DFT results

TaVSi2SbP in P4mm
functional: PBEsol+DMFT
long-time d-shell moment in the paramagnet (maximum over sites): 0.133 Bohr magnetons
maximum instantaneous local moment of a d shell: 1.816 Bohr magnetons
quasiparticle mass enhancement: 1.120

Rb2LiRhBr6 in P-3m1, +1% uniaxial strain along [11-20]
functional: PBEsol+DMFT
long-time d-shell moment in the paramagnet (maximum over sites): 0.018 Bohr magnetons
maximum instantaneous local moment of a d shell: 1.119 Bohr magnetons

KTiF2Cl2 in P4/mmm
functional: PBEsol+DMFT
long-time d-shell moment in the paramagnet (maximum over sites): 0.978 Bohr magnetons
maximum instantaneous local moment of a d shell: 1.259 Bohr magnetons

Pt8Co2ZnHg in I4/mmm
functional: PBEsol+DMFT
long-time d-shell moment in the paramagnet (maximum over sites): 1.684 Bohr magnetons
maximum instantaneous local moment of a d shell: 1.973 Bohr magnetons
quasiparticle mass enhancement: 3.073

HfZr2TiN4 in Pmmm
functional: PBEsol+DMFT
long-time d-shell moment in the paramagnet (maximum over sites): 0.169 Bohr magnetons
maximum instantaneous local moment of a d shell: 1.467 Bohr magnetons
quasiparticle mass enhancement: 1.121

Li5CuO4 in C2/m
functional: PBEsol+DMFT
long-time d-shell moment in the paramagnet (maximum over sites): 0.000 Bohr magnetons
maximum instantaneous local moment of a d shell: 0.815 Bohr magnetons

Na2NiO2 in P-3m1
functional: PBEsol+DMFT
long-time d-shell moment in the paramagnet (maximum over sites): 1.787 Bohr magnetons
maximum instantaneous local moment of a d shell: 1.852 Bohr magnetons
quasiparticle mass enhancement: 2.754

Ta2AlCo5 in C222, -1.2% uniaxial strain along [100]
functional: PBEsol+DMFT
long-time d-shell moment in the paramagnet (maximum over sites): 0.505 Bohr magnetons
maximum instantaneous local moment of a d shell: 1.512 Bohr magnetons
quasiparticle mass enhancement: 1.582

Mn2OsSi in Pmmm, on the lattice of Mn2FeSi
functional: PBEsol+DMFT
long-time d-shell moment in the paramagnet (maximum over sites): 2.240 Bohr magnetons
maximum instantaneous local moment of a d shell: 2.688 Bohr magnetons

FeGe2 in I4/mcm
functional: PBEsol+DMFT
long-time d-shell moment in the paramagnet (maximum over sites): 0.930 Bohr magnetons
maximum instantaneous local moment of a d shell: 1.897 Bohr magnetons
quasiparticle mass enhancement: 2.613

Ta2CrMn2Fe in C2/m
functional: PBEsol+DMFT
long-time d-shell moment in the paramagnet (maximum over sites): 0.896 Bohr magnetons
maximum instantaneous local moment of a d shell: 2.216 Bohr magnetons
quasiparticle mass enhancement: 1.726

Ba6CoNi2Ge3 in Cm
functional: PBEsol+DMFT
long-time d-shell moment in the paramagnet (maximum over sites): 0.552 Bohr magnetons
maximum instantaneous local moment of a d shell: 1.422 Bohr magnetons
quasiparticle mass enhancement: 1.297